DFT results

1. GeO2 glass, reaction Ge-O + H2 → Ge-H + H-O of one molecule with one Ge-O bond, local geometry of one site selected for a low transition state: Ge–O 1.77 Å, Ge–O–Ge 116°, 4 O nearest neighbours at the attacked Ge, 2 Ge at the leaving O: rev-vdW-DF2 on r²SCAN+rVV10 geometries (remark: barely checked against measurements; a learned potential made the glass; probably about 0.2 eV too low, to judge by coupled cluster on molecules; reducing the cations instead may be far more favourable) energy of the activated complex relative to the free gas and the bare glass 1.26 eV, energy barrier relative to the most stable pre-reaction complex at the bond 1.36 eV
2. the reactant complex of the gas-phase reaction MoOF4 + SiH3NHSiH3 → MoO(N(SiH3)2)F3 + HF, singlet; second reactant: a molecular model of an imide bridge; surface modeled: silicon nitride: ωB97M-V//ωB97X-D3(BJ) (remark: not checked against measurements) H_rel (298 K, separated reactants as zero) -63.5 kJ/mol
3. gas-phase reaction MoOCl4 + H2O → MoOCl3(OH) + HCl: ωB97M(2)//PBE0-D3(BJ) (remark: not checked against measurements; the barrier from the reactants' complex may be much higher) apparent enthalpy barrier of the single step at 298 K, relative to infinitely separated reactants 22.7 kJ/mol
4. wurtzite-type AlN with magnesium substituted on 4.17% and vanadium on 2.08% of the cation sites, zero stress, one Al45Mg2VN48 special quasirandom structure (SQS), single-domain: r²SCAN+rVV10 (remark: this method missed its lab check) piezoelectric coefficient d33 5.7 pm/V, piezoelectric coefficient d31 -2.3 pm/V, piezoelectric coefficient d15 -2.5 pm/V, film piezoelectric modulus d33,f under substrate clamping, along c 4.32 pm/V
5. the gas-phase dissociative ionization e⁻ + CoOF → CoF⁺ + O + 2 e⁻: B2GP-PLYP-D3(BJ)//ωB97X-D3(BJ) (remark: not checked against measurements) E_th (thermochemical, 0 K) 13.25 eV
6. reaction Ru(EtCp)* + H* → Ru* + EtCpH* on Al-terminated RuAl(100), EtCpH: 1-ethylcyclopentadiene: r²SCAN+rVV10//rev-vdW-DF2 (remark: the same calculation in rev-vdW-DF2 missed its lab check; the saddle is only one stage's, and another may be higher; a much lower path may exist; DFT didn't follow the whole path) activation energy E_a (reference: reactants adsorbed separately) 2.81 eV
7. amorphous gallium-zinc oxide (2:1 Ga:Zn), O atom (bonded to 3 Ga; 3.86 Å from the defect) at interstitial H (charge +1; as a hydroxyl; nearest metals Ga at 2.4 Å, Zn at 2.5 Å, Zn at 2.5 Å, Ga at 2.7 Å and Ga at 2.8 Å): LAK on r²SCAN geometries (remark: such values missed their lab check; a learned potential made the glass) ¹⁷O quadrupolar coupling constant C_Q 5.03 MHz
8. adsorbate-free Ge(001)-(2×1), reaction GaCl3(g) → GaCl2* + Cl* (dissociative adsorption; the two halves go to opposite ends of two neighbouring dimers) at whichever two nearby dimer atoms give the lowest path (bare Ge and bare Ge), 2.56 nm² surface cell: RPBE//r²SCAN+rVV10 (remark: r2SCAN+rVV10 missed its lab check on barriers; a higher saddle may lie on the way; a lower path may exist; other bonds change too) barrier for the reverse reaction 0.55 eV
9. V_O + 2 H near the a-HfO2/a-InGaZn4O7 interface, 1.8 Å deep in a-InGaZn4O7, measured from interface 1: HISS (remark: one site in one model; a metastable level in HSE06; the glass itself may hold the carrier; the same calculation in HSE06 missed its lab check) E_t − E_v (+1/0), a-InGaZn4O7 3.23 eV
10. gaseous AlH(CF3), name: hydrido(trifluoromethyl)aluminium: ωB97M-V without VV10//ωB97X-D3(BJ) μ 2.74 D
11. gaseous CHF2O⁻, singlet, anion of: difluoromethoxy radical: ωB97X-D3(BJ) zero-point vibrational energy (ZPVE) 0.630 eV, lowest vibrational frequency in the harmonic approximation 424 cm^-1, ω_max (harmonic) 2897 cm^-1
12. the gas-phase dissociative electron attachment e⁻ + GeH3Cl → GeH2Cl⁻ + H: CCSD(T)//ωB97X-D3(BJ) (remark: not checked against measurements) E_th (thermochemical, 0 K) 1.24 eV
13. interstitial Sb in amorphous Si2N2O, net charge +2, Fermi energy at midgap, cell average over ground-state sites: r²SCAN (remark: not checked against measurements; a learned potential made the glass; the guest binds to a flaw of the glass in some cells) formation energy with μ_Sb = E(bulk Sb) 4.15 eV, solution energy relative to a free Sb atom 1.61 eV
14. gas-phase dissociation Nb(OEt)4⁻ → Nb(OEt)3 + OEt⁻: ωB97M-V//ωB97X-D3(BJ) (remark: not checked against measurements) dissociation energy at 0 K 2.84 eV
15. charge-compensated Y/Sc co-doped polar orthorhombic ZrO2 (Pca2_1) with Y on 6.25% and Sc on 6.25% of cation sites and vacancies on 3.12% of O sites, zero pressure, single Zr28Y2Sc2O62 SQS realization, lowest switching path found with all atoms free to move independently, 32 f.u.: HSE06 on r²SCAN+rVV10 geometries (remark: not checked against measurements; a more distorted form of the stress-free polar phase is lower) polarization switching barrier 18.4 meV per formula unit
16. neutral Si atom interacting with a neutral In atom in vacuum, vs. E_cm, classical scattering on the repulsive part of V(r), lowest state found: scalar-relativistic Hartree-Fock (remark: not checked against measurements) transport cross section at 100 eV 3.88 Å², transport cross section at 300 eV 2.36 Å², transport cross section at 1000 eV 1.21 Å², transport cross section at 3000 eV 0.577 Å²